PET-OMat-S (machine-learned potential) run on rhombohedral Cu4PtNi2Al (space group R-3m) finished: C11 = 272.6 GPa, C12 = 128.2 GPa, C13 = 95.72 GPa, C33 = 304.1 GPa, C44 = 28.91 GPa
DFT-PBEsol run on Na2O (space group Pn-3m) finished: C11 = 27.10 GPa, C12 = 31.87 GPa, C44 = 14.48 GPa
PET-MAD-S 1.6 (machine-learned potential) run on hexagonal VN (space group P6_3mc), on the lattice of AlN finished: C11 = 262.6 GPa, C12 = 223.2 GPa, C13 = 289.5 GPa, C33 = 194.6 GPa, C44 = 13.80 GPa
PET-OMat-S (machine-learned potential) run on cubic AgCuNiAl (space group F-43m) finished: C11 = 134.0 GPa, C12 = 134.5 GPa, C44 = 71.36 GPa
MACE-MPA-0 (machine-learned potential) run on cubic Ba2ZnSO6 (space group Fm-3m) (remark: doubtful: the cell is unstable against strain in DFT) finished: C11 = 22.53 GPa, C12 = 159.5 GPa, C44 = 95.55 GPa
SevenNet-l3i5 (machine-learned potential) run on tetragonal TiO2 (space group P4_2/nmc) (remark: doubtful: the cell is unstable against strain in DFT) finished: C11 = 213.5 GPa, C12 = 334.0 GPa, C13 = 68.68 GPa, C33 = 136.5 GPa, C44 = -150.0 GPa
PET-MAD-S 1.6 (machine-learned potential) run on In (space group I4/mmm) finished: C11 = 41.10 GPa, C12 = 35.40 GPa, C13 = 35.49 GPa, C33 = 48.54 GPa, C44 = 3.69 GPa [measured: C11 45.1 GPa (tetragonal, In type), C12 39.5 GPa (single crystal, 293 K), C13 41.2 GPa (tetragonal, single crystal), C33 44.4 GPa (single crystal, 293 K), C44 6.55 GPa (single crystal, 293 K)]
MACE-MPA-0 (machine-learned potential) run on trigonal Mo2NiCo (space group P3m1) finished: C11 = 193.5 GPa, C12 = 254.9 GPa, C13 = 123.2 GPa, C33 = 280.8 GPa, C44 = -28.73 GPa
PBE+D3(BJ) run on trigonal Cd2AsBr (space group P3m1) (remark: doubtful: the cell is unstable against strain in DFT) finished: C11 = 40.53 GPa, C12 = 53.51 GPa, C13 = 13.47 GPa, C33 = 35.98 GPa, C44 = 3.54 GPa
DFT-PBE run on cubic TiGe (space group F-43m) (remark: doubtful: the cell is unstable against strain in DFT) finished: C11 = 51.92 GPa, C12 = 64.92 GPa, C44 = -11.59 GPa
PET-MAD-S 1.6+D3(BJ) (machine-learned potential) run on PbSiN2 (space group R3m) (remark: doubtful: the cell is unstable against strain in DFT) finished: C11 = 305.7 GPa, C12 = 93.89 GPa, C13 = -1.83 GPa, C33 = 47.14 GPa, C44 = -4.22 GPa
MACE-MPA-0 (machine-learned potential) run on Ru4SiGe (space group P-6m2) finished: C11 = 347.4 GPa, C12 = 366.9 GPa, C13 = 194.4 GPa, C33 = 359.4 GPa, C44 = 25.95 GPa